Calculated properties

Calculations on double perovskite Sr2YSbO6 with r2SCAN yield a formation enthalpy of -2.94 eV per atom.

With r2SCAN, we obtain for Ca3Ru2O9 (P-1, no. 2) a formation enthalpy of -1.99 eV per atom.

With r2SCAN+rVV10, we obtain for CuSn2Sb3 (P3m1) a formation enthalpy of 0.09 eV per atom.

Calculations on barium metatantalate (Pbam, no. 55) with r2SCAN yield a formation enthalpy of -3.28 eV per atom.